DFT results

r²SCAN ΔSCF on r²SCAN+rVV10 geometries gives a surface Hf atom (bonded to 4 O and 2 F, and to Cl of the adsorbate; 3.2 Å below the adsorbate-free surface's top heavy atom) beside intact adsorbed HfCl4 on F-terminated amorphous HfO₂ (6.7 F nm⁻²) (adsorbed at a surface density of 0.84 × 10¹⁴ per cm²) (remark: its lab check passed, but had no case like this; one small patch, and a learned potential made the glass; the surface is metastable, as it has a lower form; a bond of the surface opens; less sure for a transition metal in a compound) a core-level Hf 4f7/2 binding-energy shift (relative to the substrate's own line) of 0.82 eV, an initial-state part of the Hf 4f7/2 shift (relative to the substrate's own line) of 0.73 eV and a final-state (screening) part of the Hf 4f7/2 shift (relative to the substrate's own line) of 0.09 eV.